Simulation summary

Task: estimate the r2SCAN+D3(BJ) result for RuLiF6 in P312.
Answer: net spin moment 0.38 μB/atom

Task: estimate the vdW-DF-cx result for Ba3Sn2S7 in I4/mmm.
Answer: electronic density of states near the Fermi level (within about 0.4 eV) 0.347 states/eV per atom

Task: estimate the LDA result for IrNb in P2/m.
Answer: formation enthalpy -0.53 eV per atom

Q: What does TPSS give for cubic MoBaO3 ((001)-plane biaxial strain: +2.4%)?
A: The calculated energy gap is 0.00 eV.

Q: What does r2SCAN+D3(BJ) give for CsSnCl3 in Pnma?
A: The average electronic part of the relative permittivity is 3.396 and the n_avg (long-wavelength limit, mean over directions) is 1.843.

Task: estimate the HSE06 result for MgLa2SiO6 in I4/m.
Answer: lowest ω_opt(Γ) (< 0 if imaginary) -46.35 cm^-1

Q: What does PET-OMat-S (machine-learned potential) give for Co4Sc2BCSi2 in Amm2?
A: The atomic volume is 11.5 Å³/atom.

Q: What does r2SCAN give for Pt3Mo in Pmmn ((100)-plane biaxial strain: -1.6%)?
A: The electronic density of states near the Fermi level (within about 0.2 eV) is 0.624 states/eV per atom, the energy relative to the unstrained structure is 13.67 meV/atom and the average in-plane stress (tensile positive) is -9.379 GPa.

Q: What does MACE-MPA-0 (machine-learned potential) give for BaHBrCl in Pm ((001)-plane biaxial strain: -1%)?
A: The energy relative to the unstrained structure is 0.431 meV/atom and the average in-plane stress (tensile positive) is -0.277 GPa.

Q: What does HSE06 give for ZnCd3SSe2Te in Cm (+3% uniaxial strain along [010], other dimensions held) (remark: without LO-TO splitting)?
A: The maximum zone-center phonon frequency (no LO-TO splitting) is 255 cm^-1.

Q: What does PBEsol give for AlRhRuNb in I-4m2 (remark: without LO-TO splitting)?
A: The maximum zone-center phonon frequency (no LO-TO splitting) is 313 cm^-1.

Task: estimate the LDA (VWN) result for TaBS in R-3m (cell parameters taken from TaBSe).
Answer: electronic density of states near the Fermi level (within about 0.2 eV) 0.161 states/eV per atom